Be₄CdTe₅ in P4̄m2 was studied in HSE06, where its calculated minimum vertical gap between the valence and conduction bands equals 2.38 eV. Ta₂MgN₃ in P6₃/mcm was studied in r²SCAN, where its total magnetic moment per atom equals 0.0 μ_B/atom. The (321) surface of Li8Cu3HgGe4 in P-43m was studied in r2SCAN+rVV10, where its surface energy per unit area equals 1.1 J/m². TiTl₂O₃ in C2/c was studied in r2SCAN+U, where its density ρ equals 7.58 g/cm³ and its E_hull (compound itself excluded from the hull) equals 36 meV atom⁻¹. Ba₂BiO₆As in Cmc2₁ was studied in HSE06, where its volume per atom equals 19 Å³ per atom. Within r2SCAN+U, WFe₂O₅ in Cc is found to have a shear modulus μ of 50 GPa and an elastic modulus (E) of 134 GPa. Th₂YH₆ in P6̄2m was studied in r²SCAN, where its volume per atom equals 12 Å³ per atom. Ca3Hg3Sb4 in I-43d (temperature: 300, bands: hse06, carriers: electrons, doping: 19) was studied in perturbation theory (r2SCAN), where its electronic dielectric constant supplied to AMSET equals 25.2. Within r2SCAN+rVV10, Pt3Hf4SnS16 in R-3m is found to have a shear modulus μ of 24 GPa and an elastic modulus (E) of 61 GPa. SnBeSb₂ in I4̄2d was studied in r2SCAN+rVV10, where its frequency increase Δω of the highest Raman mode on a linear contraction of 1% equals 25.4 cm^-1. Tc₇MoZr₃Y in P3m1 was studied in r²SCAN, where its bulk modulus B_0 equals 209 GPa. Within r2SCAN+rVV10 with the gap of HSE06, with independent particles, Ga₂Mg₂TeSeBr₄ in R3m (gap: HSE06, wavelength: 193, period: 100, width: 30, height: 150) is found to have a Re(ñ) of the film at 193 nm of 2.02 and an extinction coefficient κ of the film at a wavelength of 193 nm of 1.21. Within r2SCAN+rVV10, the (0001) surface of D024 ZrPd3 in P63/mmc is found to have a surface energy per unit area of 2.0 J/m². Pb2FeRuO6 in R3 was studied in HSE06, where its E_form equals -1.2 eV/atom. NbTlI₃Br₃ in R3 was studied in G0W0 with spin-orbit coupling, where its calculated VBM–CBM gap equals 1.6 eV. Within HSE06, ScGd₃O₆ in P2₁/c is found to have a calculated VBM–CBM gap of 6.2 eV. the ThRa₆O₈(110) surface in Fm3̄m was studied in r²SCAN, where its surface energy per unit area equals 0.6 J/m². TiZnCu₂S₄ in I4̄ was studied in HSE06, where its volume per atom equals 19 Å³ per atom. Nb₄Sr₃O₈Te in P2₁/m was studied in PBEsol, where its volume per atom equals 15 Å³ per atom. Zn₂Ir in Cmcm was studied in r2SCAN+rVV10, where its total magnetic moment per atom equals 0.0 μ_B/atom. Within r2SCAN0, scandium orthotantalate in C2/m is found to have a calculated VBM–CBM gap of 6.5 eV. Re₂MoTi in R3m was studied in r2SCAN, for the best-conducting or the mean polarisation (remark: above a zero of ε1 at 0.46 eV that is too damped to count), where its lowest plasmon energy for the most conductive or the average polarisation equals 15.84 eV. cubic double perovskite strontium aluminum tantalate (wavelength: 589) was studied in HSE06, where its refractive index n at 589 nm from the HSE06 band structure equals 1.98 and its birefringence at 589 nm from the HSE06 band structure equals 0.000. Within r²SCAN, TlAu₂Na in Pmma is found to have a total magnetic moment per atom of 0.0 μ_B/atom.